Computed values

When a neutral Ti vacancy in Hf2ZrTi2S10 (space group P-3m1) (45-atom cell) is calculated with DD-r2SCANH, the calculated largest spacing between adjacent energy levels near the Fermi level is 1.127 eV and the calculated E_gap (HOMO-LUMO) is 1.127 eV. When a neutral missing C atom (v_C) (site 2 of 2) in Zr4Nb2C3N3 (space group C2/m, monoclinic) (36-atom simulation cell) is calculated with r²SCAN, the average outward breathing displacement of the defect's nearest neighbours is 0.104 angstrom and the maximum atomic displacement in the host lattice is 0.157 angstrom. When the (010) surface plane of Ti3Ir2NiInAl2 (space group Amm2, orthorhombic) (6.2 Å thick) is calculated with HSE (remark: doubtful: it includes the strain energy of another functional's geometry), the surface energy per unit area is 2.88 J m⁻². When Au3SnBiSb (space group Cmcm, orthorhombic) is calculated with PET-OMAD-S (machine-learned potential) (remark: doubtful: the cell and its end members may not have kept one structure), the ΔH_mix relative to Au3SnSb2 (I4/mmm) and Au3SnBi2 (I4/mmm) is 2.483 meV/atom. When Ag2AlGaS4 (space group C2, monoclinic) is calculated with sX-LDA (remark: doubtful: it includes the strain energy of another functional's geometry), the ΔH_mix relative to AgGaS2 (I-42d) and AgAlS2 (I-42d) is 0.589 meV/atom. We ran r²SCAN on Ti-site Lu (Lu_Ti) in L12 TiIr3 (space group Pm-3m, cubic) (1 out of 8) and found that its DOS near E_F (about ±0.4 eV) is 0.754 states/eV per atom. When Ta2W2Ir (space group I4/mmm, tetragonal) is calculated with HSE, the mean atomic volume is 16.3 Å³ per atom. When Rb2Cd2OSe2 (space group C2/m) is calculated with HISS, the calculated smallest direct gap is 2.779 eV. We ran mBEEF on a neutral Li vacancy (6-fold site) in Li2MnTeO6 (space group C2) (30-atom cell, from the pure elements) (remark: doubtful: it includes the strain energy of another functional's geometry) and found that its defect formation energy is 4.41 eV. When the (100) surface of Ir2CoNi (space group I-4m2) (3.6 Å film) is calculated with HSE, the largest local spin magnetic moment μ_spin is 2.190 Bohr magnetons. We ran r²SCAN on PtAuB2 (space group F222) (remark: doubtful: two programs disagree under PBEsol) and found that its theoretical density is 12.18 g/cm3. We ran HSEsol on a neutral Mg vacancy (next to 2 In and 10 Mg) in Mg14InBi (space group P-6m2) (48-atom cell) (remark: doubtful) and found that its DOS near E_F (about ±0.4 eV) is 0.340 states/eV per atom. We ran r²SCAN on YBi3C6N12 (space group R3, rhombohedral) and found that its electron effective mass is 0.79 mₑ. We ran SCAN on Bi substituting for Sn in Ca2SnO4 (space group Imma) (1 in 4) (remark: doubtful: the moment doesn't fit the electron count, so bands are partly filled on this k-mesh) and found that its calculated largest spacing between adjacent energy levels near the Fermi level is 1.329 eV and its calculated E_gap (HOMO-LUMO) is 0.000 eV. As measured, undoped Ca2SnO4 (Pbam) has a band gap of 5.05 eV. When the (100) surface plane of CoPtCu (space group I4mm, tetragonal) (10.6 Å thick) is calculated with GGA-PBEsol, the mean nearest-neighbor separation is 2.420 angstrom, the distance between the top and bottom atomic planes of the slab is 9.329 angstrom and the closest atom–atom distance is 2.241 angstrom. When the (010) surface plane of SrLaO4 (space group Cm, monoclinic) (8.1 Å thick) is calculated with HISS (remark: doubtful: it includes the strain energy of another functional's geometry), the surface energy per unit area is 0.70 J m⁻². When Cr9CoIr2 (space group Immm, orthorhombic) is calculated with r²SCAN (remark: doubtful: it relaxed to a cell whose proportions differ from the given one's by over 8%), the mean atomic volume is 13.2 Å³ per atom. We ran HSE06@PBE on a neutral missing O atom (v_O) in calcium tellurate (space group I4_1/a, tetragonal) (24-atom simulation cell) and found that its calculated largest spacing between adjacent energy levels near the Fermi level is 3.777 eV and its calculated E_gap (HOMO-LUMO) is 3.777 eV. When As substituting for Sn in a sheet of TiNiSnS3 (1 in 6) is calculated with GGA-PBEsol (remark: doubtful), the vacuum work function is 4.65 eV. We ran HISS on a neutral missing O atom (Va_O) (site 4 of 8) in TiV3O8 (space group Pm, monoclinic) (24-atom simulation cell) (remark: doubtful) and found that its calculated largest spacing between adjacent energy levels near the Fermi level is 1.240 eV. We ran r²SCAN on the (11-20) surface of CsRbO (space group R3m) (10.3 Å film) and found that its ionization energy is 2.14 eV. When Mn-site vanadium in MnFe2Al (space group Fm-3m, cubic) (1 out of 8) is calculated with GGA-PBEsol (remark: not the ground state), the DOS near E_F (about ±0.4 eV) is 0.804 states/eV per atom, the spin polarization near E_F is 67.52 %, the total spin moment per cell is 14.14 Bohr magnetons and the largest local spin magnetic moment μ_spin is 2.179 Bohr magnetons. We ran TM on Si-site Pb (Pb_Si) in wurtzite-stannite MgCu2SiS4 (1 out of 4) (remark: doubtful: it includes the strain energy of another functional's geometry) and found that its substitution energy is 2.30 eV. We ran HSE on a neutral missing As atom (v_As) in SrPd2SnAs (space group P4/nmm, tetragonal) (30-atom simulation cell) and found that its DOS near E_F (about ±0.4 eV) is 0.383 states/eV per atom.